Simulation summary

crystal & symmetry & case & method & result \\
\hline
SiSe & P63mc & - & RPA@r²SCAN & E_form 0.33 eV/atom \\
Hf2PdAs4 & P-4m2 & +2.25% shear strain between [110] and [001] & rMS-RPBEl & density of states N(E) averaged over approximately EF ± 0.2 eV 0.336 states/eV per atom \\
CsMg2Cd2As3 & Pmmm & - & DFT (PBEsol) & E_form -0.46 eV/atom \\
CO₂-I & - & pressure: 1 GPa & r²SCAN+D4 & conduction-band effective mass 0.71 m_0 \\